Computed values

According to ωB97X-D3(BJ), the prereaction complex for the ligand exchange RuOF4(g) + AlCl3(g) → RuOClF3(g) + AlCl2F(g) (singlet spin state) has an interatomic distance R(Ru-F) for the bond cleaved during the reaction of 1.96 Å, a Ru-F MBO (bond broken on reaction) of 0.49, an interatomic distance R(Al-Cl) for the bond cleaved during the reaction of 2.11 Å, an Al-Cl MBO (bond broken on reaction) of 1.12, a separation of the ruthenium and chlorine atoms between which the reaction forms a bond of 3.53 Å and a Mayer bond order for the ruthenium–chlorine bond established in the course of the reaction of 0.07.

At the ωB97X-D3(BJ) level, the pre-reactive complex for the protonolysis reaction RuOF4 + N2H4 → RuO(NH2NH)F3 + HF in the gas phase (singlet spin state) (remark: spin-contaminated) shows an interatomic distance R(Ru-F) for the bond cleaved during the reaction of 1.87 Å, a Ru-F MBO (bond broken on reaction) of 0.77, an interatomic distance R(H-N) for the bond cleaved during the reaction of 1.02 Å, a H-N MBO (bond broken on reaction) of 0.98, a separation of the ruthenium and nitrogen atoms between which the reaction forms a bond of 2.25 Å and a Mayer bond order for the ruthenium–nitrogen bond established in the course of the reaction of 0.55.

At the ωB97X-D3(BJ) level, gaseous RuF(OH)⁻ (quartet, anion of: fluoro(hydroxo)ruthenium) shows a d(Ru–F) of 1.960 Å, a d(Ru–O) of 1.966 Å and an angle subtended at Ru by F and O of 179 deg.

According to ωB97X-D3(BJ), the product adduct in the gas-phase ligand-exchange reaction of RuF5 with AlCl3 to give RuClF4 and AlCl2F (S = 3/2) (remark: spin-contaminated) has an interatomic distance R(Ru-F) for the bond cleaved during the reaction of 4.16 Å, a Ru-F MBO (bond broken on reaction) of 0.00, an interatomic distance R(Al-Cl) for the bond cleaved during the reaction of 4.68 Å, an Al-Cl MBO (bond broken on reaction) of 0.00, a separation of the ruthenium and chlorine atoms between which the reaction forms a bond of 2.17 Å and a Mayer bond order for the ruthenium–chlorine bond established in the course of the reaction of 1.22.

According to ωB97X-D3(BJ), gaseous RuFCl (name: chlorofluororuthenium) has a d(Ru–F) of 1.883 Å, a d(Ru–Cl) of 2.232 Å and an angle subtended at Ru by Cl and F of 180 deg.

According to ωB97X-D3(BJ), the gas-phase silylation RuF5 + SiH4 → Ru(SiH3)F4 + HF has a distance between the Ru and F atoms of the reacting bond in the first reactant of 1.83 Å, a Ru–F Mayer bond order in the first reactant (reacting bond) of 0.89, a Hirshfeld charge q_Ru in reactant 1 of 1.02 e, a length of the reacting H–Si bond in the second reactant of 1.48 Å and a second-reactant Mayer bond order for the H–Si bond that undergoes reaction of 0.96.

According to ωB97X-V, the product adduct in the gas-phase ligand-exchange reaction of RuF5 with AlH3 to give RuHF4 and AlH2F (S = 3/2) (remark: a structure keeps a stray imaginary mode) has an interatomic distance R(Ru-F) for the bond cleaved during the reaction of 3.88 Å, a Ru-F MBO (bond broken on reaction) of 0.00, an interatomic distance R(Al-H) for the bond cleaved during the reaction of 3.43 Å, an Al-H MBO (bond broken on reaction) of 0.00, a separation of the ruthenium and hydrogen atoms between which the reaction forms a bond of 1.53 Å and a Mayer bond order for the ruthenium–hydrogen bond established in the course of the reaction of 0.97.

According to ωB97X-D3(BJ), the product adduct in the gas-phase ligand-exchange reaction of RuF5 with SiH2Cl2 to give RuHF4 and SiHCl2F (S = 3/2) has an interatomic distance R(Ru-F) for the bond cleaved during the reaction of 4.55 Å, a Ru-F MBO (bond broken on reaction) of 0.00, an interatomic distance R(Si-H) for the bond cleaved during the reaction of 3.32 Å, a Si-H MBO (bond broken on reaction) of 0.00, a separation of the ruthenium and hydrogen atoms between which the reaction forms a bond of 1.55 Å and a Mayer bond order for the ruthenium–hydrogen bond established in the course of the reaction of 0.87.

At the ωB97X-D3(BJ) level, the post-abstraction complex for RuF5 + SiH3 → RuF4 + SiH3F (gas phase) (quintet) shows an interatomic distance R(Ru-F) for the bond cleaved during the reaction of 2.36 Å, a Ru-F MBO (bond broken on reaction) of 0.17, a separation of the silicon and fluorine atoms between which the reaction forms a bond of 1.65 Å and a Mayer bond order for the silicon–fluorine bond established in the course of the reaction of 0.84.

At the ωB97X-D3(BJ) level, the reactant complex of the gas-phase abstraction RuOF4 + SiCl3 → RuOF3 + SiCl3F (doublet) shows an interatomic distance R(Ru-F) for the bond cleaved during the reaction of 1.84 Å, a Ru-F MBO (bond broken on reaction) of 0.78, a separation of the silicon and fluorine atoms between which the reaction forms a bond of 2.94 Å and a Mayer bond order for the silicon–fluorine bond established in the course of the reaction of 0.03.

According to ωB97X-D3(BJ), the product complex of the gas-phase abstraction RuOF4 + CH3 → RuOF3 + CH3F (doublet) has an interatomic distance R(Ru-F) for the bond cleaved during the reaction of 2.26 Å, a Ru-F MBO (bond broken on reaction) of 0.20, a separation of the carbon and fluorine atoms between which the reaction forms a bond of 1.43 Å and a Mayer bond order for the carbon–fluorine bond established in the course of the reaction of 0.74.

According to ωB97X-D3(BJ), the gas-phase reaction Ru(C2H5)Cp(CO)2 + SiF(OSiH3)3 → RuCpF(CO)2 + Si(OSiH3)3(CH2CH3) (second reactant: a molecular model of a fluoride; surface modeled: silica) has a new Ru–F bond length in the first product of 2.00 Å, a Mayer bond order of the first product's new ruthenium–fluorine bond of 0.72, a charge on Ru in the first product from Hirshfeld population analysis of 0.38 e, a length of the new silicon–carbon bond in the second reaction product of 1.84 Å, a Mayer bond order of the new Si-C bond in the second product of 1.16 and a partial atomic charge (Hirshfeld) of the reaction-center Si in product 2 of 0.56 e.